crystal & system & theory & remark & result \\
\hline
amorphous indium gallium zinc oxide with an atomic ratio of In:Ga:Zn = 2:2:1 & Zn atom (bonded to 4 O at 1.92 to 2.03 Å), undefected host, quenched structure no. 8 & LAK on r2SCAN geometries & such values missed their lab check; a learned potential made the glass & ⁶⁷Zn quadrupole coupling constant (C_Q) 16.2 MHz \\
amorphous InGaZnO4 & Zn atom (bonded to 5 O; to 4 O without the defect; 2.81 Å from the defect) at an O vacancy holding two H (charge +2; as one H on metal and a hydroxyl; the missing O was bonded to 3 In and 1 Zn; nearest metals In at 2.0 Å, In at 2.3 Å, In at 2.4 Å, Zn at 2.4 Å and Zn at 3.0 Å) & HSE06 on r2SCAN geometries & such values missed their lab check; a learned potential made the glass & ⁶⁷Zn quadrupole coupling constant (C_Q) 30.9 MHz \\
indium zinc oxide (amorphous, 1 In per 5 Zn) & Zn atom (bonded to 3 O and 1 H; to 4 O without the defect; 1.76 Å from the defect) at an O vacancy holding one H (charge -1; as H on metal; the missing O was bonded to 4 Zn; nearest metals Zn at 1.8 Å, Zn at 1.9 Å, Zn at 2.4 Å, Zn at 2.6 Å and Zn at 3.2 Å) & DFT-r2SCAN & such values missed their lab check; a learned potential made the glass; it may ionize in a larger cell; metals trap two of the electrons, and in HSE06 such forms are almost never as stable as charge +1 & ⁶⁷Zn quadrupole coupling constant (C_Q) -14.1 MHz; EFG asymmetry parameter η 0.64 \\
amorphous Ga-Zn oxide (Ga:Zn = 1:1) & Zn atom (bonded to 4 O; 3.23 Å from the defect) at an O vacancy holding one H (charge +1; as H on metal; the missing O was bonded to 3 Ga; nearest metals Ga at 1.7 Å, Ga at 2.0 Å, Ga at 2.7 Å, Zn at 3.2 Å and Zn at 3.2 Å) & DFT-r2SCAN & such values missed their lab check; a learned potential made the glass & ⁶⁷Zn quadrupole coupling constant (C_Q) -26.7 MHz; EFG asymmetry parameter η 0.68 \\
amorphous indium gallium zinc oxide with an atomic ratio of In:Ga:Zn = 1:1:4 & Zn atom (bonded to 4 O; 3.07 Å from the defect) at interstitial H (charge -1; as H on metal; nearest metals Ga at 1.5 Å, In at 2.3 Å, Zn at 2.5 Å, Zn at 2.5 Å and Zn at 3.1 Å) & LAK on r2SCAN geometries & such values missed their lab check; a learned potential made the glass; usually not the lowest form at this charge; includes a lasting rearrangement of the glass & ⁶⁷Zn quadrupole coupling constant (C_Q) -24.1 MHz \\
amorphous indium gallium zinc oxide with an atomic ratio of In:Ga:Zn = 1:4:1 & Zn atom (bonded to 4 O at 1.89 to 2.14 Å), undefected host, quenched structure no. 1 & HSE06 on r2SCAN geometries & such values missed their lab check; a learned potential made the glass & ⁶⁷Zn quadrupole coupling constant (C_Q) 19.7 MHz \\
amorphous In-Ga-Zn oxide (In:Ga:Zn = 5:1:6) & Zn atom (bonded to 4 O; 3.64 Å from the defect) at an O vacancy holding one H (charge +1; as H on metal; the missing O was bonded to 1 In, 1 Ga and 1 Zn; nearest metals Ga at 1.8 Å, Zn at 2.0 Å, In at 2.5 Å, Zn at 3.3 Å and In at 3.8 Å) & HSE06 on r2SCAN geometries & such values missed their lab check; a learned potential made the glass; the sign means little, as η is near 1 & ⁶⁷Zn quadrupole coupling constant (C_Q) 21.7 MHz \\
amorphous indium gallium zinc oxide with an atomic ratio of In:Ga:Zn = 3:1:2 & Zn atom (bonded to 4 O at 1.91 to 2.07 Å), undefected host, quenched structure no. 2 & r2SCAN with semicore states & such values missed their lab check; a learned potential made the glass & ⁶⁷Zn quadrupole coupling constant (C_Q) -27.2 MHz \\